Simulation summary

An O atom (bonded to 3 Ga at 1.83 to 1.91 Å) (the 2nd highest in coupling of 5 such) in glassy Ga₂O₃ (quenched structure 5, no defects) was studied in LAK on r2SCAN geometries (remark: such values missed their lab check; a learned potential made the glass), where its ¹⁷O quadrupole coupling constant (C_Q) equals 5.77 MHz.